Computed values

HSE run on K2Pd2CoS4 (Fmmm) (remark: doubtful: it includes the strain energy of another functional's geometry) finished: E_f = -0.89 eV per atom
r²SCAN run on Ba2Sr2SnS5 (#8) finished: E_f = -2.01 eV per atom
GGA-PBEsol run on Co2NiPt3Cu8 (#5) finished: E_f = 0.01 eV per atom
r²SCAN run on Ti3Mo5 (#12) finished: E_f = -0.10 eV per atom
BEEF-vdW run on Ca3ZnCd3 (#44) finished: E_f = -0.30 eV per atom
GGA-PBEsol run on TaW (#2) finished: E_f = -0.07 eV per atom
r²SCAN run on Ba3Au (#166) finished: E_f = -0.40 eV per atom
MACE-MPA-0 (machine-learned potential) run on Zr3GaSe (#63) (remark: doubtful: it relaxed to a cell whose proportions differ from the given one's by over 8%) finished: E_f = -0.74 eV per atom
r²SCAN run on Hf3Co2Ge3 (#63) finished: E_f = -0.62 eV per atom
r2SCAN+D3(BJ) run on HfZrVS6 (#149), 2D form, 1L finished: E_f = -1.47 eV per atom
MS-B86bl run on Ta5Nb4 (Fmmm) (remark: doubtful: it includes the strain energy of another functional's geometry) finished: E_f = 0.00 eV per atom
OFR2 run on RuPdGeSi (#31) (remark: doubtful: it includes the strain energy of another functional's geometry) finished: E_f = -0.48 eV per atom
GGA-PBEsol run on Mg2TiAu3 (#123) finished: E_f = -0.53 eV per atom
HSE run on RuCuO4 (#14) (remark: doubtful: it includes the strain energy of another functional's geometry) finished: E_f = -0.47 eV per atom
r²SCAN run on LaY5C3Se3 (#8) finished: E_f = -1.41 eV per atom
SevenNet-l3i5 (machine-learned potential) run on VPd3 (#194) finished: E_f = -0.25 eV per atom
r2SCAN+SOC run on Zr2Ta2WC5 (#12) (remark: doubtful: it includes the strain energy of another functional's geometry) finished: E_f = -0.69 eV per atom
GGA-PBEsol run on Nb3WMo6 (#11) finished: E_f = -0.10 eV per atom
r2SCAN+D3(BJ) run on Sr6LiMgIn4 (#12) finished: E_f = -0.40 eV per atom
vdW-DF2 run on Tl4SSe (C2/m) (remark: doubtful: it includes the strain energy of another functional's geometry) finished: E_f = -0.43 eV per atom
r²SCAN run on Ti8Co6PdPt (#10) (remark: doubtful) finished: E_f = -0.48 eV per atom
LDA run on Sc10Sb3As5Se2 (#6) (remark: doubtful: it includes the strain energy of another functional's geometry) finished: E_f = -1.40 eV per atom
GGA-PBEsol run on Ba3SrNb2O9 (#164) finished: E_f = -3.03 eV per atom
GGA-PBEsol run on Cu2GaBS4 (Ama2) finished: E_f = -0.46 eV per atom